We ran PBEsol on a neutral Co vacancy (9-fold site) in Hf3Co3Ga (Cmcm) (42-atom cell, from the pure elements) and found that its formation energy is 2.18 eV.
When Ti4Nb2Mo (P-1) is calculated with r2SCAN, the volume is 17.1 Å³/atom.
We ran r2SCAN on neutral V_Mg (site 3 of 3) in Mg3Cd2Zn3O8 (Pm, #6) (32-atom host supercell) and found that its mean outward shift of the defect site's first shell of neighbours is 0.209 Å and its largest shift of a host atom is 0.301 Å.
When the (001) surface of MoSi2 (Pnma) (12.5 Å film) is calculated with r2SCAN, the density of states within about 0.2 eV of the Fermi level is 0.184 states/eV per atom.